First-principles data

Calculations on Mn-decorated Σ3 (112)[1-10] coherent twin boundary of bcc Mo (substitutional at Mo site, 1.37 solute atoms/nm²) with r2SCAN + Landauer transport (remark: this method missed its lab check on pure metals' clean boundaries; the functionals differ widely on the added resistance; what a magnetic solute adds depends strongly on the functional; the functionals differ on the solute's moment; may not be converged) yield a change in specific resistance relative to the clean grain boundary of 0.052 fΩ m², a RA product of 0.712 fΩ m², an electron reflection coefficient R (mean) of 46.1 % and a Landauer–Büttiker conductance per unit area of 0.6471 ×10¹⁵ S/m².
With DD-PBE0 on HSE06 geometries, we obtain for a N–Al defect pair (NO–AlHf) in m-hafnia (charge +3, spin 1/2, on the O site with 3 Hf at a mean 2.08 Å, about C1 symmetry, nucleus: Hf with 6 O at 2.00 to 2.24 Å and 1 N at 2.84 Å, 2.84 Å from the atom with the most spin) a Voronoi spin population of the atom of 0.012 electrons.
With DD-PBE0 on HSE06 geometries, we obtain for a F–As defect pair (F(i)–As(Si)) in alpha-quartz silicon dioxide in No. 154 (charge +1, spin 1/2, about C1 symmetry, nucleus: Si with 4 O at 1.60 to 1.65 Å, 2.57 Å from the atom with the most spin) a Voronoi spin population of the atom of -0.006 electrons.
Calculations on gaseous AsCl2(OMe) with PBE0-D3(BJ) yield a d(As-Cl), centre to ligand of 2.192 Å, a d(As-O), centre to ligand of 1.743 Å, an intrinsic atomic orbital (IAO) charge of the central As atom of 0.98 e and a Bader partial charge on the As centre of 1.55 e.
Calculations on SiH3(NiPr2) on clean monoclinic ZrO2(-111) (0.75 intact molecules per nm²) with r2SCAN+rVV10 yield a Bader charge on the adsorbate (net, positive for electron loss) of 0.18 e and a VL shift upon adsorption of -0.23 eV.
With r2SCAN with semicore states, we obtain for an O atom (bonded to 1 Ga and 2 Zn at 1.78 to 1.96 Å) in amorphous gallium-zinc oxide (1:2 Ga:Zn) (quenched structure 2, no defects) (remark: such values missed their lab check; a learned potential made the glass) a ¹⁷O quadrupole coupling constant (C_Q) of 5.51 MHz.
With rev-vdW-DF2, we obtain for I in place of one Pt atom 2.3 Å below the Pt(111) surface a vertical position of I above the clean surface's outermost atoms of -1.89 Å, an off-site relaxation distance of iodine of 0.42 Å, a shortest d(I–Pt) of 2.69 Å, a Bader charge of the iodine atom of 0.73 e and a largest shift in a host atom's position of 0.23 Å.
With DFT (r2SCAN), we obtain for a Ga atom (bonded to 5 O; 3.98 Å from the defect) at an O vacancy holding one H (charge +1; as H on metal; the missing O was bonded to 1 Ga and 2 Zn; nearest metals Ga at 1.6 Å, Zn at 2.0 Å, Zn at 2.1 Å, Zn at 3.4 Å and Ga at 3.6 Å) in low-density non-crystalline InGaZnO4 (mass density 5.24 g/cm³) (remark: such values missed their lab check; a learned potential made the glass) a ⁷¹Ga NMR quadrupolar coupling parameter C_Q of 10.8 MHz and an EFG asymmetry parameter η of 0.78.
Calculations on the 180° domain wall parallel to (11-20) in LiI (wurtzite, P6_3mc) (armchair inversion domain boundary) with r2SCAN+rVV10 (remark: this method missed its lab check) yield a domain-wall expansion (wall-normal) of 7 pm.
Calculations on a Zn atom (neighbours O at 1.92, 1.97, 2.00 and 2.02 Å; nearest metal Zn at 3.08 Å; 4.44 Å from the defect) at an O vacancy (charge +1; the missing O was bonded to 2 Ga and 1 Zn; nearest metals Ga at 1.9 Å, Zn at 2.3 Å, Ga at 2.4 Å, Ga at 2.9 Å and Ga at 3.3 Å) in amorphous gallium-zinc oxide (2:1 Ga:Zn) with HSE06 on r2SCAN geometries (remark: a learned potential made the glass; this form is never the stable one in HSE06) yield a spin-up minus spin-down s-electron count in the atomic PAW sphere of 0.005 electrons, a l = 1 projected spin population in the atom's PAW augmentation sphere of 0.003 electrons and a d-orbital spin population in the atom's PAW sphere of 0.001 electrons.
Calculations on F on O's site next to interstitial F in bixbyite In2O3 in Ia-3 (in its lowest form at each charge) with hybrid DFT (HSE06) (remark: not checked against measurements) yield a change in defect formation energy at -1.5% volumetric strain under hydrostatic deformation, charge state 0 of 122 meV, a change in defect formation energy at +1.5% volumetric strain under hydrostatic deformation, charge state 0 of -118 meV, a ΔE_f at -2% biaxial strain in the (001) plane, lowest-energy defect orientation, q = 0 of 151 meV, a ΔE_f at +2% biaxial strain in the (001) plane, lowest-energy defect orientation, q = 0 of -193 meV, a formation energy at -1% strain under [110] uniaxial stress relative to the unstrained crystal, charge state 0, energetically most favourable orientation of -3 meV and a formation energy at +1% strain under [110] uniaxial stress relative to the unstrained crystal, charge state 0, energetically most favourable orientation of -59 meV.
Calculations on Cd on Al's site in InAl7N8 in Cm (an ordered alloy, on the 2a site with 4 N neighbours at a mean 1.91 Å) with DFT (r2SCAN) yield a no. of unpaired e⁻ (charge 0) of 1 and a no. of unpaired e⁻ (charge -1) of 0.0.